Sc2PtPdGa4, slab cut parallel to the (010) plane, slab thickness of about 8 Å, indexed in the ordered cell, Ga atoms nearest the surface replaced with Sn | vdW-DF-C09 | E_vac − E_F: 3.94 eV
hexagonal Pd6Ge2S (No. 189), (10-10) slab, 6.0 Å thick | DFT-PBEsol | density of states within about 0.2 eV of the Fermi energy: 0.319 states/eV per atom
rhombohedral Sb2STe2 (No. 166), two-dimensional crystal, 2L | r2SCAN+rVV10 | CBM depth below vacuum: 4.31 eV
orthorhombic BaSc2ZrO6 (No. 31), Ba-site Y, 1 in every 4 substituted | r2SCAN+rVV10 | net spin magnetic moment per cell: 1 Bohr magnetons | maximum local spin moment: 0.201 Bohr magnetons
Y2Pd4ZnSi3 (P-4m2), Cd substituting for Zn, 1 in 4 | DFT (LDA) (remark: doubtful: it includes the strain energy of another functional's geometry) | substitution energy E_sub: 0.80 eV
tetragonal ordered Ta0.375Nb0.625 (No. 123) | DFT-PBEsol (remark: without LO-TO splitting) | highest-frequency Γ mode without LO–TO splitting: 214 cm^-1
triclinic Ag3AuSn2S4Te2 (No. 1) | DFT-PBEsol | atomic volume: 26.1 A^3/atom
orthorhombic ZrMoSi (No. 62), (100) slab, 3.5 Å thick | BLYP | density of states within about 0.2 eV of the Fermi energy: 0.957 states/eV per atom
cubic NaRaIrH6 (No. 216), neutral Ra vacancy, periodic cell with 36 atoms | DFT-r2SCAN | net spin magnetic moment per cell: 2 Bohr magnetons | maximum local spin moment: 0.203 Bohr magnetons
tetragonal Ca2YZn3 (No. 123) | PET-OMAD-S (machine-learned potential) | formation energy: -0.29 eV per atom
rhombohedral PdNi2Sn4 (No. 166) | r2SCAN+rVV10 | density of states within about 0.4 eV of the Fermi energy: 0.342 states/eV per atom
cubic ReO3, O-site P, 1 in every 24 substituted | DFT-PBEsol | density of states within about 0.4 eV of the Fermi energy: 0.274 states/eV per atom
L12 TiPt3, Ti-site Lu, 1 in every 8 substituted | DFT-r2SCAN (remark: doubtful) | density of states within about 0.4 eV of the Fermi energy: 0.468 states/eV per atom
MgTaPt2, (110) film, about 12 Å thick, with Zn for the outermost Mg | DFT-PBEsol | average nearest-neighbor distance ⟨d_NN⟩: 2.744 Å | z_max − z_min of the atomic positions: 10.27 Å | distance from a substituted site to the nearest host atom in the film: 2.828 Å
monoclinic Ta3Nb2VC6 (No. 12), (010) slab, 14.0 Å thick | DFT-r2SCAN | E_vac − E_F: 3.78 eV
triclinic Ge6SiC (No. 1), neutral C vacancy, 32-atom supercell, referenced to the pure elements | BEEF-vdW (remark: doubtful: it includes the strain energy of another functional's geometry) | E_form: -1.68 eV
Cr2GaC (R-3m), (11-20) surface, 5.7 Å film | DFT-HSE06 | net spin moment: 1.26 Bohr magnetons per atom
TaW3S2Se6 (Pmm2), neutral W vacancy (site 2 of 3), 24-atom cell | HSE12 | density of states within about 0.4 eV of the Fermi energy: 0.176 states/eV per atom
tetragonal BaWFeP2 (No. 119), (100) slab, 3.8 Å thick | vdW-DF2 | surface formation energy: 0.99 J/m2
tetragonal Sc2Sn (No. 129) | DFT-PBEsol | atomic volume: 23.0 A^3/atom
Si2CGe (Cmm2) | DFT-r2SCAN | a-axis lattice constant: 6.996 Å | unit-cell edge length b: 14.05 Å | lattice constant c: 4.899 Å
orthorhombic Ga5AlAs2Sb4 (No. 25) | DFT-r2SCAN | a-axis lattice constant: 4.239 Å | unit-cell edge length b: 4.241 Å | lattice constant c: 17.91 Å
monoclinic AuSn3 (No. 5), neutral Au vacancy (site 3 of 3), periodic cell with 32 atoms | GAM | density of states within about 0.4 eV of the Fermi energy: 0.448 states/eV per atom
tetragonal Ni7Al (No. 139), (100) slab, 7.0 Å thick | DFT-HSE06 (remark: doubtful: it includes the strain energy of another functional's geometry) | surface formation energy: 1.95 J/m2
orthorhombic NbW (No. 65), (010) slab, 11.3 Å thick | DFT-PBEsol | surface formation energy: 2.95 J/m2
tetragonal YBiO2I2 (No. 99), neutral I vacancy (next to 1 Bi, 8 I, 4 O and 4 Y), periodic cell with 24 atoms | DFT-r2SCAN (remark: doubtful: the moment doesn't fit the electron count, so bands are partly filled on this k-mesh) | net spin magnetic moment per cell: 0.778 Bohr magnetons | maximum local spin moment: 0.021 Bohr magnetons
tetragonal Rh2PdCu9 (No. 123), Cu-site Au (site 3 of 4), 1 in every 36 substituted | DFT-r2SCAN | density of states within about 0.4 eV of the Fermi energy: 0.675 states/eV per atom
LaPd2Al3 (P6/mmm), neutral Al vacancy, 36-atom cell, from the pure elements | DFT-PBEsol | E_form: 2.14 eV
monoclinic Ag2Ga2S3Te (No. 5), S-site Br (site 1 of 2), 1 in every 12 substituted | DFT-HSE06 | calculated largest gap near E_F: 1.568 eV | calculated energy gap between occupied and unoccupied states: 0.000 eV
W3MoCr2 (P4/mmm), (110) surface, 6.5 Å film | DFT-r2SCAN | calculated E_gap: 0.00 eV
orthorhombic Ba4Au3Zn (No. 25), Zn-site Ga, 1 in every 4 substituted | DFT-r2SCAN | substitution energy E_sub: -0.40 eV
monoclinic Sr2HfPbO6 (No. 14), O-site N (site 2 of 3), 1 in every 24 substituted | DD-RSH-CAM | calculated largest gap near E_F: 3.743 eV | calculated energy gap between occupied and unoccupied states: 3.743 eV | net spin magnetic moment per cell: 1 Bohr magnetons | maximum local spin moment: 0.792 Bohr magnetons